At the r2SCAN+rVV10 level, Cd at the Bi position (Cd(Bi)) in LaNiBi (space group P63/mmc, hexagonal) (substitution level 1/12) shows a substitutional energy of 1.94 eV. According to PBEsol, the (101) surface of Sr2Sb2Te (space group I4/mmm) (16.6 Å film) (remark: doubtful) has a DOS near E_F (about ±0.2 eV) of 0.124 states/eV per atom. At the HISS level, a neutral Hf vacancy in Hf2TaGe6 (space group C222) (36-atom cell) shows a DOS near E_F (about ±0.4 eV) of 0.257 states/eV per atom. At the SevenNet-0 (machine-learned potential) level, HfTaGaC (space group P-3m1, trigonal) shows a shear modulus (VRH average) of 54.40 GPa, an isotropic Young's modulus in the Voigt–Reuss–Hill (VRH) scheme of 143.8 GPa, a C11 of 208.9 GPa, a C12 of 92.06 GPa, a C13 of 105.1 GPa and a C33 of 188.2 GPa. According to optPBE-vdW, the (11-20) surface of Cd3ZnSTe3 (space group R3m) (4.4 Å film) (remark: doubtful: it includes the strain energy of another functional's geometry) has an E_surf of 0.28 J/m2. According to r2SCAN+SOC, a neutral missing Cu atom (v(Cu)) (13-fold site) in Au4Cu3 (space group I4/mmm, tetragonal) (Cu-rich environment, 35 atoms per supercell) (remark: doubtful: it includes the strain energy of another functional's geometry) has a formation energy E_f of 0.63 eV. According to PBEsol, a neutral Ca-on-In antisite (10-fold site) in CaCu4In8 (space group C2/m) (26-atom cell, from the pure elements) has a formation energy E_f of -0.45 eV. According to r2SCAN, IrRh2NiAl4 (space group R-3m, rhombohedral) has an atomic volume of 13.0 Å³/atom. According to SevenNet-0 (machine-learned potential), a neutral F vacancy in NaBaGaF6 (space group P312) (27-atom cell, from the pure elements) has a formation energy E_f of 4.72 eV. According to HSE06, Ga5AlN3As3(10-10) surface (space group P31m, trigonal) (5.3 Å thin film) (remark: doubtful: it includes the strain energy of another functional's geometry) has an E_surf of 0.24 J/m2. At the PBEsol+D3(BJ) level, SrPF (space group Cmcm) shows a DOS near E_F (about ±0.4 eV) of 0.152 states/eV per atom. According to PET-MAD-S 1.6 (machine-learned potential), gallium antimonide (space group R-3m, rhombohedral) has a formation enthalpy of -0.15 eV per atom. Experiment gives GaSb (cubic, F-43m) a formation enthalpy of -42 kJ/mol. At the MACE-MPA-0 (machine-learned potential) level, the (10-10) surface of hexagonal ZrO (space group P-62m) (12.1 Å film) shows an E_surf of 0.77 J/m2. At the MGGAC level, the (100) surface of ScFeC2 (space group P4/nmm) (9.9 Å film) shows a theoretical energy band gap of 0.00 eV. According to r2SCAN, Sc at the In position (Sc(In)) (site 1 of 2) in In3Te4 (space group R-3m, rhombohedral) (x_Sc = 16.7%) has a DOS near E_F (about ±0.4 eV) of 0.315 states/eV per atom. According to PBEsol, Se substituting for C in rock-salt NbC (space group Fm-3m) (1 in 16) has a substitutional energy of 2.16 eV.